{"compound": "cubic O₃Y₂", "system": "Sb-on-Y substitution, charge +1, spin 1/2, on the Y site with 6 O at a mean 2.28 Å, about C3 symmetry, nucleus: Y with 6 O at 2.24 to 2.33 Å, 4.01 Å from the atom with the most spin, mean of 3 alike", "method": "HSE06", "remark": "this charge is never the stable one; the isotropic part lacks core polarization", "⁸⁹Y Fermi contact coupling a_iso [MHz]": -2.24, "⁸⁹Y dipolar hyperfine coupling constant T (A∥ = A_iso + 2T) [MHz]": -0.31}